First-principles data

Crystal & Space group & Method & Maximum on-site magnetic moment [μ_B] & Magnetisation μ$_{0M}$ [T] & Energy advantage of parallel spin alignment over the best alternative arrangement [meV per magnetic atom] \\
\hline
monoclinic Mg$_{2}$UN$_{3}$ & C2/m & DFT-r2SCAN & 0.90 & 0.00 & -25 \\